| crystal | case | functional | remark | electron affinity (EA) [eV] |
|---|---|---|---|---|
| ZnWO4 | sheet, +2% biaxial strain in its plane | PBEsol | - | 4.2 |
| W<sub>2</sub>MoS<sub>6</sub> | ultrathin sheet | HSE06@PBE | - | 3.5 |
| ZrAsBr | ultrathin sheet, +2.4% in-plane uniaxial strain perpendicular to the shortest lattice vector, other dimensions fixed | LDA | doubtful | 3.8 |
| GeSb2Se2Te2 | sheet | r2SCAN | doubtful: the k-points may have missed a band edge, or a crossing of bands | 3.9 |
| Hf<sub>2</sub>PtS<sub>5</sub>Se | ultrathin sheet | WC | doubtful | 4.9 |
| BN | sheet | PBEsol | - | 1.2 |
| In<sub>2</sub>SeS | ultrathin sheet, +3% equibiaxial in-plane strain | PBE | doubtful | 5.1 |
| BiSbSeTe<sub>2</sub> | ultrathin sheet, -3% uniaxial strain along the shortest lattice vector | r2SCAN | - | 4.2 |